Calculated properties

* Ge3SnSe2Te2 [P4mm]: r²SCAN crystal density 5.870 g cm⁻³, mean nearest-neighbour (NN) spacing 2.712 Å, lattice parameter a 4.190 Å, lattice parameter c 12.08 Å, mean bond length between the Ge site and its 6 nearest neighbours 2.987 Å
* ordered Mg0.25Hg0.75Se [R3m]: r2SCAN+rVV10 (remark: doubtful: it includes the strain energy of another functional's geometry) formation energy from the elements -0.52 eV/atom
* AuInGeSe2S2 [C2], -1.6% uniaxial strain along [100]: r²SCAN reciprocal of the direction-averaged inverse hole effective mass 0.307 m_0, E_strain 1.890 meV per atom, σ (uniaxial, tension positive) -1.483 GPa
* MoSe3 [P6322]: PET-OMAD-S (machine-learned potential) cell volume per atom 21.7 Å3/atom